Task: estimate the HSE06 result for CrCu3Se4 (space group P-43m).
Answer: E_f -0.32 eV atom⁻¹

Task: estimate the PBEsol result for Ga6Ir2CeLa (space group #38).
Answer: softest optical mode frequency at q = 0 (negative if unstable) 47.09 cm-1

Q: What does SOGGA give for TlLiCl2 (space group #63)?
A: The average high-frequency dielectric constant is 3.701 and the n∞ (orientational average) is 1.924.

Task: estimate the PBEsol result for AuSc2O2 (space group #139).
Answer: cell volume per atom 14.3 Å3/atom

Q: What does MACE-MPA-0 (machine-learned potential) give for Ga3AlN2P2 (space group #156) (using the AlGa3N2As2 cell parameters) (remark: without LO-TO splitting)?
A: The maximum zone-center phonon frequency (no LO-TO splitting) is 482 cm-1.

Q: What does r²SCAN give for YCsO2 (space group #194)?
A: The E_f is -2.94 eV atom⁻¹.

Q: What does r²SCAN give for ordered BaSe0.75Te0.25 (space group #139)?
A: The cell volume per atom is 38.6 Å3/atom.

Q: What does HSE06 give for B2PAs (space group #115) (+0.75% equibiaxial strain in (100))?
A: The cell volume per atom is 12.7 Å3/atom.

Task: estimate the r²SCAN result for InZn2AgSe4 (space group #121) (-1.5% equibiaxial strain in (001)).
Answer: cell volume per atom 25.0 Å3/atom

Q: What does PBEsol give for AlGa2InAs4 (space group #121)?
A: The E_f is -0.30 eV atom⁻¹.

Q: What does r²SCAN give for Cu3Au-type SnPd3 (-0.75% equibiaxial strain in (111))?
A: The energy difference ΔE with respect to the unstrained lattice is 1.542 meV atom⁻¹ and the average in-plane stress (tensile positive) is -2.190 GPa.

Task: estimate the r²SCAN result for antiperovskite AlLa3N.
Answer: softest optical mode frequency at q = 0 (negative if unstable) 75.86 cm-1

Task: estimate the SevenNet-l3i5 (machine-learned potential) result for AlSc3O6 (space group #164).
Answer: E_f -3.14 eV atom⁻¹

Q: What does r²SCAN+D3(BJ) give for CsBiO2 (space group C2/c)?
A: The ω_max(Γ) of the simulation cell is 566.0 cm-1.

Task: estimate the r²SCAN result for HfZnO3 (space group #148).
Answer: computed smallest valence-to-conduction band gap at the same k-point 4.867 eV

Q: What does HISS give for AuTi3N (space group #221) (+1% equibiaxial strain in (001)) (remark: doubtful: the cells may be in different spin or electronic states, so their differences needn't come from the stated change; without LO-TO splitting)?
A: The maximum zone-center phonon frequency (no LO-TO splitting) is 703 cm-1.

Task: estimate the rev-vdW-DF2 result for hexagonal MoTe2 (-2% equibiaxial strain in (0001)).
Answer: energy difference ΔE with respect to the unstrained lattice 10.20 meV atom⁻¹ and average in-plane stress (tensile positive) -3.247 GPa

Q: What does PBEsol give for RbKCs2O4Cl2 (space group #8)?
A: The E_f is -1.27 eV atom⁻¹.

Task: estimate the EV93 result for MgZn5Te6 (space group P3m1).
Answer: average high-frequency dielectric constant 7.318 and n∞ (orientational average) 2.705

Q: What does LDA give for ZnCu2Ti (space group #225) (using the ZrCu2Zn cell parameters)?
A: The K0 is 95 GPa.

Q: What does PBEsol give for Ga2ZnSTe2Se (space group #1)?
A: The cell volume per atom is 25.9 Å3/atom.

Q: What does PBEsol give for RhAu (space group I41/amd) (on the lattice of RhPt)?
A: The softest optical mode frequency at q = 0 (negative if unstable) is 147.4 cm-1.

Q: What does PBEsol give for Al2SrC2 (space group #164)?
A: The static relative permittivity is 22.5.

Q: What does MN15-L give for LaAuO2 (space group #194)?
A: The computed band gap is 0.51 eV.